DFT results

We ran scalar-relativistic PBE0 on a pair of neutral Sr and Re atoms in vacuum (lowest electronic state found, relative to the separate atoms) (remark: not checked against measurements; lacks spin-orbit coupling, which matters here) and found that its energy relative to the separated atoms at R = 1.1 Å is 143.4 eV, its energy relative to the separated atoms at R = 1.2 Å is 91.28 eV, its energy relative to the separated atoms at R = 1.3 Å is 58.59 eV, its energy relative to the separated atoms at R = 1.4 Å is 37.27 eV, its energy relative to the separated atoms at R = 1.5 Å is 23.47 eV and its energy relative to the separated atoms at R = 1.6 Å is 14.68 eV.

When an O atom (bonded to 3 In; to 2 In and 1 Zn without the defect; 2.19 Å from the defect) at an O vacancy holding two H (charge +2; as one H on metal and a hydroxyl; the missing O was bonded to 3 In; nearest metals In at 2.0 Å, In at 2.1 Å, In at 2.3 Å, Zn at 3.1 Å and In at 3.2 Å) in a-InGaZnO4 is calculated with HSE06 on r2SCAN geometries (remark: such values missed their lab check; a learned potential made the glass), the C_Q (e²qQ/h) of ¹⁷O is 5.73 MHz.

When the gas-phase reaction SeMeEt → SeMe + Et is calculated with PBE0-D3(BJ), the BDE_298 is 249.5 kJ/mol and the ΔS_rxn at 298 K and 1 bar is 170 J/(mol K).

When the wet-etch step in which aqueous NH2OH, reacting through its O, breaks the Si-O bond of Si(OSiH3)(OH)2-OSiH3 (cluster model for SiO2) (3 further explicit waters, etchant at 1 mol/L, associative path) is calculated with ωB97M-V/SMD//B3LYP-D4 (remark: this method missed its lab check), the ΔG‡ component at 25 °C from the electronic energy in vacuum is 46.5 kJ/mol, the continuum solvation correction ΔΔG_solv to the free-energy barrier at 25 °C is -22.8 kJ/mol, the zero-point energy contribution to the Gibbs free energy of activation at 25 °C is 9.7 kJ/mol, the thermal enthalpy correction to ΔG‡ (excluding ZPE) at 25 °C is -3.2 kJ/mol and the entropic contribution (−TΔS‡) to the Gibbs free energy of activation at 25 °C is 62.4 kJ/mol.

When a pair of neutral Ne and Sn atoms in vacuum (lowest electronic state found, the interaction energy over the bare nuclei's repulsion) is calculated with scalar-relativistic r2SCAN (remark: not checked against measurements), the screening function Φ(R = 1.8 Å) is 0.000629, the screening function Φ(R = 2 Å) is 0.000306, the screening function Φ(R = 2.2 Å) is 0.000143, the screening function Φ(R = 2.4 Å) is 6.11e-05, the screening function Φ(R = 2.6 Å) is 2.04e-05 and the screening function Φ(R = 2.8 Å) is 1.51e-06.

We ran DFT (PBEsol) on polar orthorhombic HfO2 (space group 29) with cation-site Cr at 6.25% and compensating O vacancies on 1.56% of the O sublattice (stress-free, one quasi-random Hf30Cr2O63 cell, single domain, axis 1 the long one and 3 along the polarization as counted from fluorite) (remark: not checked against measurements) and found that its piezoelectric coefficient e33 is -1.38 C/m², its piezoelectric coefficient e31 is -1.29 C/m², its piezoelectric coefficient e32 is -1.20 C/m², its piezoelectric coefficient e15 is -0.22 C/m² and its piezoelectric coefficient e24 is 0.57 C/m².

When an isolated pair of neutral Zr and Ba atoms (lowest electronic state found, the interaction energy over the bare nuclei's repulsion) is calculated with scalar-relativistic r2SCAN (remark: not checked against measurements; r2SCAN's free Zr atom has a configuration that isn't the lowest in CCSD(T)), the screening function Φ(R = 1.1 Å) is 0.00630, the screening function Φ(R = 1.2 Å) is 0.00467, the screening function Φ(R = 1.3 Å) is 0.00345, the screening function Φ(R = 1.4 Å) is 0.00251, the screening function Φ(R = 1.5 Å) is 0.00180 and the screening function Φ(R = 1.6 Å) is 0.00128.

When the reaction BH2* → BH* + H* (decomposition of an adsorbed fragment; the group's H moves to a surface Si atom that is three or more bonds from its site, and its B atom bonds to a surface Si atom that is two bonds from its site) at the two atoms of one dimer (Si-BH2 and Si-H) on otherwise clean Si(001)-2×1 with one Ge atom in the nearest top site of the same kind that isn't bonded to the site (2.36 nm² cell) is calculated with r2SCAN+rVV10 (remark: a bare dimer is flat rather than buckled in some state; a structure isn't fully relaxed; the surface rearranged as it relaxed), the transition-state interatomic distance of the H–Si bond made in the reaction is 1.68 Å, the transition-state interatomic distance of the B–Si bond made in the reaction is 3.66 Å, the R(B-H) in the transition-state geometry, bond broken is 1.85 Å and the minimum possible magnitude of the imaginary frequency at the saddle point is 1099 cm⁻¹.